Co diffusion along the Σ7 (21-30)[0001] symmetric tilt grain boundary in hcp Ru
functional: RPBE
remark: the same calculation in r2SCAN missed its lab check; may depend on the cell's width
cobalt interstitial or interstitialcy migration barrier in the [0001] direction: 1.43 eV
cobalt interstitial or interstitialcy migration barrier in the [4-510] direction: 3.35 eV